DFT results

| compound | method | remark | reciprocal of the direction-averaged inverse hole effective mass [m0] |
|---|---|---|---|
| cubic CaZrO₃ | DFT-LDA | doubtful | 1.237 |